Computed values

With DFT (r2SCAN), we obtain for CsITe₃ in P4/nmm a magnetic moment per atom of 0.00 μB per atom.
Calculations on F₆PtSTi in C222₁ with r²SCAN+U+rVV10 yield a crystallographic density Dx of 5.33 g/cm^3 and an energy relative to the most stable decomposition products of 18 meV per atom.
Calculations on Fe₂Rh₃Si in P3̄m1 with DFT (r2SCAN) yield an average volume per atom of 13.0 A^3/atom.
With DFT (r2SCAN), we obtain for IrO₄Si in Cmmm a theoretical band gap of 0.00 eV.
With r²SCAN+rVV10, we obtain for the K₃Mn₂Sb₃TeTi (010) surface in Cm an ionization potential (IP) of 3.03 eV.
Calculations on Ni₄ScSi₃ in Pmmn with DFT (r2SCAN) yield a magnetic moment per atom of 0.00 μB per atom.
With DFT (r2SCAN), we obtain for BaCo4N2 in P-1 (remark: the magnetic order is undecided) a magnetic moment per atom of 1.09 μB per atom.
With r²SCAN+rVV10, we obtain for Gd2SnO4 in P21/c a theoretical Eg (direct) of 1.94 eV.